According to r²SCAN (on a learned potential's structures, which DFT didn't relax again where its forces were small, with any size correction from that potential's own relaxations), rock-salt strontium oxide in Fm-3m (ion: H, by: interstitial, directions: 3) (remark: here with no correction for the supercell's size) has a hydrogen interstitial migration energy for three-dimensional diffusion of 0.82 eV.

At the r²SCAN+U (on a learned potential's structures, which DFT didn't relax again where its forces were small, with any size correction from that potential's own relaxations) level, the calcium manganese titanium oxide Ca6Mn5TiO18 in P2_1/c (ion: H, by: interstitial, directions: 3) shows a hydrogen interstitial migration energy for three-dimensional diffusion of 0.5 eV.

According to r²SCAN (on a learned potential's structures, which DFT didn't relax again where its forces were small, with any size correction from that potential's own relaxations), Mg5Zn3O8 in P4/mmm (ion: H, by: interstitial, directions: 3) has a hydrogen interstitial migration energy for three-dimensional diffusion of 0.56 eV.